DFT results

Task: estimate the DFT (r2SCAN) result for HfTiReAl (F-43m).
Answer: formation energy -0.4 eV per atom

Q: What does DFT (r2SCAN) give for Ba7SrPb4Ti4O24 (R-3m)?
A: The formation energy is -2.6 eV per atom.